## interstitial oxygen near the Si2N2O/Si(001) heterointerface, Δz = 0.6 Å into Si from interface 2, 2 Si bonded in the 0 state, 2 Si in the -2 state
HSE06 results
remark: one site in one model; the defect moves or rebonds away from this site; this method missed its lab check
Fermi-contact term A_iso for Si-29, atom of highest spin density, q = -1: -242.1 MHz